crystal, case, functional, remark, energy change of the conversion reaction [eV]
"CoO (100) surface, no adsorbates", "reaction Co* + BF3(g) → [1 B in Co's place, with 1 F adsorbed]* + CoF2(g) at a top Co atom (originally bonded to 5 O), simulation cell with a 1.42 nm² cross-section parallel to the surface", r²SCAN+rVV10, not checked against measurements, 2.20
bare (110) surface of rutile TiO2, "reaction Ti* + 2 B(CH3)3(g) → [2 B in Ti's place, with 2 CH3 adsorbed]* + Ti(CH3)4(g) at a top Ti atom (originally bonded to 5 O), simulation cell with a 1.15 nm² cross-section parallel to the surface", r²SCAN+rVV10, not checked against measurements; a state may be metastable; sensitive to the slab's thickness, 2.69